DFT results

vdW-DF3-opt1 gives tetragonal NiRuSc$_{2}$ (No. 123) a density of states within about 0.2 eV of the Fermi level of 0.419 states/eV per atom.
HSE06 gives hcp Cd (-0.75% uniaxial deformation along [11$\bar{2}$0]) a density of states within about 0.2 eV of the Fermi level of 0.242 states/eV per atom.
HSE06 gives Hf5Pt3 (P-4m2) a density of states within about 0.2 eV of the Fermi level of 0.526 states/eV per atom, a shear modulus (Hill average) of 67.79 GPa, a Young's modulus (Hill average) of 179.0 GPa, an elastic constant C11 of 251.6 GPa, an elastic constant C12 of 124.7 GPa and an elastic constant C13 of 101.0 GPa.
PBEsol predicts that tetragonal RuCeAsO (No. 129) has a density of states within about 0.2 eV of the Fermi level of 1.236 states/eV per atom, a spin polarisation near the Fermi level of 65.17 % and a largest spin moment on one atom of 0.508 μB.